{"compound": "ordered Hf0.5Ti0.5O2", "space_group": "P2_1/m, monoclinic", "method": "SCAN", "calculated band-gap energy [eV]": 3.35, "measured": "Hf0.5Ti0.5O2 (orthorhombic, Pbcn): optical gap = 3.42 eV (film, as deposited, indirect allowed transition, XPS Hf:Ti 0.48:0.52, optical absorption)"}
{"compound": "LaPbAlNbO6", "space_group": "F-43m", "system": "+1% biaxial strain in the (111) plane", "method": "GGA-PBE", "V/N [Å³ per atom]": 12.4}
{"compound": "PbGe3S2Se2", "space_group": "Imm2, orthorhombic", "method": "GLLB-SC", "m_h* (harmonic average over directions) [m_0]": 0.133}
{"compound": "CaMg2AsBi", "space_group": "P3m1, trigonal", "method": "GGA-PBEsol", "electron effective mass m* [m_0]": 0.08}